compound, symmetry, case, method, remark, result, measured
Sn₂ZnMgO₆, "R3, no. 146", -, HISS, -, frequency of the lowest Γ-point optical mode (negative values denote imaginary frequencies) 131.9 1/cm, -
Cu₅Ag, "P4/mmm, no. 123", uniaxial strain ∥ [110]: -0.75%, r2SCAN meta-GGA, -, mean density of states in a window of roughly ±0.2 eV centred on E_F 0.289 states/eV per atom, -
ZnBi2ZrO6, R3, -, SevenNet-0 (machine-learned potential), -, elastic constant C44 19.92 GPa; polycrystalline Poisson's ratio ν (Hill average) 0.392; aggregate compressional wave velocity V_P 3.542 km/s; transverse acoustic velocity v_T in polycrystalline form 1.492 km/s; Debye temperature from elastic wave velocities 207.3 K, -
In2Al2AsSb3, P-4m2, -, DFT (PBEsol), -, E_f -0.12 eV atom⁻¹, -
Zn₃Hg₂S₂Te₃, "Imm2, no. 44", "under uniaxial strain of +2% in the [100] direction, other dimensions fixed", PET-MAD-S 1.6 (machine-learned potential), -, frequency of the lowest Γ-point optical mode (negative values denote imaginary frequencies) 14.64 1/cm, -
Mg3Cd3S4Te2, P3m1, -, r2SCAN+SOC, -, theoretical lowest direct bandgap 0.677 eV, -
NaAg4I5, I4/mmm, -, PET-OMat-S (machine-learned potential), without LO-TO splitting, highest-frequency Γ mode without LO–TO splitting 153 1/cm, -
AuGaTe2, I-42d, -, SOGGA, -, Voigt–Reuss–Hill shear modulus 20.52 GPa; isotropic Young's modulus in the Voigt–Reuss–Hill (VRH) scheme 55.00 GPa; elastic constant C11 75.35 GPa; elastic constant C12 49.51 GPa; elastic constant C13 48.72 GPa; elastic constant C33 72.17 GPa, -
WPt2, Immm, at 12 GPa, EAM (force field), -, frequency of the lowest Γ-point optical mode (negative values denote imaginary frequencies) 80.23 1/cm, -
SnHgAg₂S₃Se, "Cm, no. 8", uniaxial strain ∥ [010]: +2%, r2SCAN+SOC, -, volume 25.6 Å³/atom, -
Zn₄Mg₂S₅Te, "P3, no. 143", -, PET-MAD-S 1.6 (machine-learned potential), -, E_f -1.14 eV atom⁻¹, -
BaCaSb2N2, P-4m2, -, PET-MAD-S 1.6 (machine-learned potential), without LO-TO splitting, highest-frequency Γ mode without LO–TO splitting 286 1/cm, -
HgSnBaO₂Cl₂, "Cm, no. 8", -, mBEEF, -, E_f -1.73 eV atom⁻¹, -
AlCuRu₂, "Pmmm, no. 47", -, HSE06 hybrid DFT, -, mean density of states in a window of roughly ±0.2 eV centred on E_F 0.808 states/eV per atom; ⟨v_F⟩ 4.874 10⁵ m/s, -
GaLuK₂O₄, "P2/m, no. 10", -, optB88-vdW, doubtful, orientationally averaged effective hole mass (harmonic average) 1.028 m_e, -
ScSr₂SbO₆, "Fm3̄m, no. 225", -, DFT-LDA, -, total (electronic + ionic) dielectric constant 41.0, ScSr2SbO6 (tetragonal): static permittivity 12.5 (at 1 MHz)